Simulation summary

According to r2SCAN+rVV10, Ta4MoS10 [Cm] has an elastic stiffness C11 of 146 GPa, an elastic stiffness C12 of 53.1 GPa, an elastic stiffness C13 of 40.8 GPa, an elastic stiffness C22 of 215 GPa, an elastic stiffness C23 of 15.9 GPa and an elastic stiffness C33 of 52.1 GPa.
At the r2SCAN+SOC level, Na2Al2SiS6 [Cc] shows a valence-band spin splitting of 1 meV and a conduction-band spin splitting of 0.00 meV.
According to DFT (r2SCAN), monazite-type CaSeO4 [P21/c] has a bulk/shear modulus ratio of 2.08, a compressional wave velocity of 5.44 km/s, a shear-wave speed cs of 2.94 km/s, an average sound speed v_avg of 3.29 km/s, a Debye temperature of 415 K and a glass limit of κ_lat of 1.1 W m⁻¹ K⁻¹.
According to hybrid DFT (HSE06), Ca(ClO2)2 [Ccce] has a computed band gap of 4.23 eV.